Formula; Symmetry; Method; Electronic DOS in a window of about ±0.2 eV centered on the Fermi energy [states/eV per atom]; DOS spin polarization near EF [%]; Maximum local spin moment [μ_B]
Cu2Co2In3Sn; Pmm2; r²SCAN; 0.479; -26.28; 1.519